DFT results

Formula & System & Theory & Remark & N 1s XPS binding energy referred to the vacuum level of the surface before adsorption and calibrated to a single measured peak [eV] & N 1s binding energy shift relative to the substrate peak [eV] \\
\hline
β-Si3N4(0001) (6.0 NH2/nm², 6.0 NH/nm²) & N atom (in C6H18N3Sn; bonded to 2 C and Sn; accepting an H bond from N; one of 3 alike) of the adsorbed product of the step N-H* + Sn(NMe2)4 → N-Sn(NMe2)3* + HNMe2, adsorbate coverage of 0.67 per nm² & HSE06 ΔSCF on r2SCAN+rVV10 geometries & its lab check passed, but had no case like this; the product may have lower forms & 402.47 & 2.03 \\